First-principles data

SeO<sub>2</sub> (selenious anhydride) in No. 26 ((010) biaxial strain, ε = -2%) was studied in GAM, where its calculated lowest direct band-gap energy E<sub>dir</sub> equals 4.162 eV. Within MACE-MPA-0 (machine-learned potential), HfNiGa in No. 189 is found to have a V/N of 15.5 Å³ per atom. Nb2CoZn in P4/mmm was studied in r2SCAN+rVV10, where its formation enthalpy equals -0.02 eV per atom. Within PBEsol, Zn<sub>4</sub>Hg<sub>3</sub>Se<sub>3</sub>Te<sub>4</sub> in No. 160 is found to have a formation enthalpy of -0.31 eV per atom. Within r2SCAN, Ti4RuRh in P4/mmm is found to have a calculated band-gap energy of 0.00 eV. Y<sub>5</sub>P<sub>4</sub>Sb in No. 166 was studied in PBEsol, where its electronic DOS in a window of about ±0.2 eV centered on the Fermi energy equals 0.179 states/eV per atom. Within PBEsol, CsAu in Pm-3m (at 4 GPa) (remark: doubtful) is found to have a static dielectric constant κ of 9.9. Zn<sub>3</sub>TlInSe<sub>6</sub> in No. 146 was studied in r2SCAN, where its hole effective mass (harmonic mean over directions) equals 0.385 m0. Within PBEsol+DMFT, MoSe<sub>2</sub> (molybdenum(IV) selenide) in No. 166 (lattice fixed to that of SnSe<sub>2</sub>) is found to have a maximum PM-phase persistent d-shell moment of 1.646 μ_B, a largest unscreened (instantaneous) d-shell local moment of 2.370 μ_B and a mass enhancement m*/m of 2.912. Within HSE06, Au<sub>5</sub>Zn in No. 189 (uniaxial strain ∥ [0001]: -1.5%) is found to have a calculated band-gap energy of 0.00 eV. Hg3Be2Se3Te2 in R3m (at 4 GPa) was studied in MS-PBEl, where its V/N equals 21.6 Å³ per atom. Within r2SCAN, SiGe<sub>3</sub>N<sub>4</sub>O<sub>2</sub> in No. 1 (remark: doubtful: two programs disagree under PBEsol) is found to have a formation enthalpy of -0.99 eV per atom.